{"formula": "Mo₃S₄Te₂", "case": "two-dimensional (2D) nanosheet, uniaxial strain εxx = -1.6%, x ∥ shortest lattice vector", "xc": "MACE-MPA-0 (machine-learned potential)", "energy relative to the unstrained cell [meV/atom]": 2.805, "uniaxial stress, positive in tension [N/m]": -1.835}
{"formula": "alpha-CsSnBr₃", "case": "-1.2% (111) biaxial strain", "xc": "PET-MAD-S 1.6 (machine-learned potential)", "energy relative to the unstrained cell [meV/atom]": 0.927, "mean in-plane stress, positive in tension [GPa]": -0.315}
{"formula": "hexagonal close-packed Tm", "case": "-3% (0001) biaxial strain", "xc": "CHGNet 0.3.0 (machine-learned potential)", "energy relative to the unstrained cell [meV/atom]": 11.78, "mean in-plane stress, positive in tension [GPa]": -2.309}
{"formula": "cubic perovskite SrNbO₃", "sg": "Pm3̄m, cubic", "case": "-3% strain along the [001] axis, no transverse cell relaxation", "xc": "PET-OMAD-S (machine-learned potential)", "energy relative to the unstrained cell [meV/atom]": 14.65, "uniaxial stress, positive in tension [GPa]": -12.88}
{"formula": "Au3Ag5", "sg": "Pm", "case": "+1% uniaxial strain along [100]", "xc": "EAM (force field)", "energy relative to the unstrained cell [meV/atom]": 0.361, "uniaxial stress, positive in tension [GPa]": 0.680}
{"formula": "TiSTe", "case": "two-dimensional (2D) nanosheet, +2% equibiaxial in-plane strain", "xc": "PBE+SOC", "energy relative to the unstrained cell [meV/atom]": 5.867, "mean in-plane stress, positive in tension [N/m]": 1.342}
{"formula": "tetragonal ordered W₀.₇₅Mo₀.₂₅O₃", "sg": "I4mm, tetragonal", "case": "-1.2% (001) biaxial strain", "xc": "SevenNet-l3i5 (machine-learned potential)", "energy relative to the unstrained cell [meV/atom]": 5.722, "mean in-plane stress, positive in tension [GPa]": -5.192}
{"formula": "L21 Ni₂MnIn", "case": "-2.4% (001) biaxial strain", "xc": "PET-OMat-S (machine-learned potential)", "energy relative to the unstrained cell [meV/atom]": -0.727, "mean in-plane stress, positive in tension [GPa]": 0.239}
{"formula": "monoclinic YScGa₂O₆", "sg": "P2₁/c, monoclinic", "case": "-2% (001) biaxial strain", "xc": "SevenNet-0 (machine-learned potential)", "energy relative to the unstrained cell [meV/atom]": 7.116, "mean in-plane stress, positive in tension [GPa]": -4.609}
{"formula": "rhombohedral HfC", "sg": "R3m, rhombohedral", "case": "+2.4% (112̄0) biaxial strain", "xc": "PBEsol", "energy relative to the unstrained cell [meV/atom]": 9.714, "mean in-plane stress, positive in tension [GPa]": 4.577}
{"formula": "SnSSe", "case": "two-dimensional (2D) nanosheet, -1.2% equibiaxial in-plane strain", "xc": "PBEsol", "energy relative to the unstrained cell [meV/atom]": 3.320, "mean in-plane stress, positive in tension [N/m]": -1.097}
{"formula": "tetragonal Ba₂SrTi₃O₉", "sg": "P4/mmm, tetragonal", "case": "+1% strain along the [001] axis, no transverse cell relaxation", "xc": "rigid-ion Morse (force field)", "energy relative to the unstrained cell [meV/atom]": 0.879, "uniaxial stress, positive in tension [GPa]": 2.213}
{"formula": "TiSiO4", "sg": "C2", "case": "-1% biaxial strain in the (010) plane", "xc": "MACE-MPA-0 (machine-learned potential)", "energy relative to the unstrained cell [meV/atom]": 0.849, "mean in-plane stress, positive in tension [GPa]": -0.799}
{"formula": "monoclinic ordered Ge₀.₂₅Si₀.₇₅O₂", "sg": "C2/m, monoclinic", "case": "-2.4% (001) biaxial strain", "xc": "rigid-ion Morse (force field)", "energy relative to the unstrained cell [meV/atom]": 19.27, "mean in-plane stress, positive in tension [GPa]": -15.27}
{"formula": "monoclinic TaVO₅", "sg": "P2₁/m, monoclinic", "case": "+3.6% (001) biaxial strain", "xc": "PET-OMAD-S+D3(BJ) (machine-learned potential)", "energy relative to the unstrained cell [meV/atom]": 25.56, "mean in-plane stress, positive in tension [GPa]": 9.362}
{"formula": "hexagonal MoN", "sg": "P6₃/mmc, hexagonal", "case": "-1.6% (0001) biaxial strain", "xc": "PET-OMAD-S (machine-learned potential)", "energy relative to the unstrained cell [meV/atom]": 9.637, "mean in-plane stress, positive in tension [GPa]": -10.16}
{"formula": "tetragonal LiCaSb", "sg": "P4/nmm, tetragonal", "case": "+3% (001) biaxial strain", "xc": "r2SCAN", "energy relative to the unstrained cell [meV/atom]": 8.993, "mean in-plane stress, positive in tension [GPa]": 1.831}
{"formula": "monoclinic ordered Sn₀.₂₅Ge₀.₂₅Si₀.₅O₂", "sg": "Pm, monoclinic", "case": "+0.75% (001) biaxial strain", "xc": "SevenNet-l3i5+D3(BJ) (machine-learned potential)", "energy relative to the unstrained cell [meV/atom]": 1.224, "mean in-plane stress, positive in tension [GPa]": 2.797}
{"formula": "Ti2HfCN2", "sg": "P3m1", "case": "+1% uniaxial strain along [0001]", "xc": "PET-OMAD-S (machine-learned potential)", "energy relative to the unstrained cell [meV/atom]": 1.070, "uniaxial stress, positive in tension [GPa]": 3.428}
{"formula": "tetragonal FeCo₆Pt", "sg": "P4/mmm, tetragonal", "case": "-1.5% (110) biaxial strain", "xc": "EAM (force field)", "energy relative to the unstrained cell [meV/atom]": 4.085, "mean in-plane stress, positive in tension [GPa]": -3.797}
{"formula": "HfZrTiN3", "sg": "P3m1", "case": "+0.8% biaxial strain in the (0001) plane", "xc": "MACE-MPA-0 (machine-learned potential)", "energy relative to the unstrained cell [meV/atom]": 1.990, "mean in-plane stress, positive in tension [GPa]": 3.527}
{"formula": "tetragonal ordered Ge₀.₂Si₀.₈C", "sg": "I4̄m2, tetragonal", "case": "uniaxially strained by +1.2% along [110]", "xc": "WC", "remark": "doubtful: it includes the strain energy of another functional's geometry", "energy relative to the unstrained cell [meV/atom]": 1.026}
{"formula": "monoclinic TaMoCo₃Ni₃", "sg": "Pm, monoclinic", "case": "-2.25% (001) biaxial strain", "xc": "PBEsol", "energy relative to the unstrained cell [meV/atom]": 19.96, "mean in-plane stress, positive in tension [GPa]": -12.76}
{"formula": "orthorhombic MnFe₃Pt₂Pd₂", "sg": "Pmmm, orthorhombic", "case": "+2.4% strain along the [100] axis, no transverse cell relaxation", "xc": "MACE-MPA-0 (machine-learned potential)", "energy relative to the unstrained cell [meV/atom]": 5.611, "uniaxial stress, positive in tension [GPa]": 5.211}
{"formula": "Co2PtNiSi4", "sg": "Pm", "case": "+2% biaxial strain in the (010) plane, other dimensions held", "xc": "GFN1-xTB (tight binding)", "remark": "doubtful: it relaxed to a cell whose proportions differ from the given one's by over 8%", "energy relative to the unstrained cell [meV/atom]": 10.88, "mean in-plane stress, positive in tension [GPa]": 6.031}
{"formula": "orthorhombic KBiZr₂O₆", "sg": "Pmm2, orthorhombic", "case": "+3.6% strain along the [010] axis, no transverse cell relaxation", "xc": "MACE-MPA-0 (machine-learned potential)", "energy relative to the unstrained cell [meV/atom]": 11.22, "uniaxial stress, positive in tension [GPa]": 6.178}
{"formula": "SnGeO4", "sg": "P-421m", "case": "+3.38% shear strain between [100] and [001]", "xc": "PBE+D3", "energy relative to the unstrained cell [meV/atom]": 3.608, "shear stress [GPa]": 2.989}
{"formula": "quartz (SiO₂)", "sg": "P3₂21, trigonal", "case": "-2.4% (0001) biaxial strain", "xc": "non-SCC DFTB (tight binding)", "energy relative to the unstrained cell [meV/atom]": 3.557, "mean in-plane stress, positive in tension [GPa]": -2.036}
{"formula": "cubic CaF₂", "sg": "Fm3̄m, cubic", "case": "uniaxially strained by -0.75% along [110]", "xc": "LDA", "remark": "doubtful: it includes the strain energy of another functional's geometry", "energy relative to the unstrained cell [meV/atom]": -1.199}
{"formula": "tetragonal CSi₃", "sg": "P4̄m2, tetragonal", "case": "strained +0.75% in shear between [100] and [001]", "xc": "Tersoff (force field)", "remark": "doubtful: it relaxed to a cell whose proportions differ from the given one's by over 8%", "energy relative to the unstrained cell [meV/atom]": 0.278, "shear stress [GPa]": 0.833}
{"formula": "rhombohedral In₅Al₂P₂As₅", "sg": "R3m, rhombohedral", "case": "uniaxially strained by -1% along [0001]", "xc": "PBEsol", "energy relative to the unstrained cell [meV/atom]": 0.848, "uniaxial stress, positive in tension [GPa]": -1.037}
{"formula": "CuPt-ordered Ga2PAs", "sg": "R3m", "case": "+3% uniaxial strain along [0001], other dimensions held", "xc": "GFN1-xTB (tight binding)", "energy relative to the unstrained cell [meV/atom]": 7.484, "uniaxial stress, positive in tension [GPa]": 3.344}